Calculated properties

At the DFT (r2SCAN) level, Hf4 Ir1 Os3 [Im-3m] shows a ρ_calc of 17.89 g cm⁻³, a decomposition energy ΔE_d (compound minus competing phases) of 42 meV per atom, a cohesive energy of 7.92 eV atom⁻¹ and a DOS at E_F of 0.49 per eV per atom.
According to r2SCAN+rVV10, alpha-cesium lead triiodide has a ρ_calc of 4.86 g cm⁻³, a decomposition energy ΔE_d (compound minus competing phases) of 59 meV per atom and a cohesive energy of 2.79 eV atom⁻¹.
At the DFT (r2SCAN) level, TcSi2 [I4/mmm] shows a ρ_calc of 6.61 g cm⁻³, a decomposition energy ΔE_d (compound minus competing phases) of 168 meV per atom, a cohesive energy of 5.55 eV atom⁻¹ and a DOS at E_F of 0.47 per eV per atom.
According to r2SCAN+rVV10, Br1 Cl1 Cr1 [Cmc2_1] has a ρ_calc of 3.79 g cm⁻³, a decomposition energy ΔE_d (compound minus competing phases) of 7 meV per atom and a cohesive energy of 3.39 eV atom⁻¹.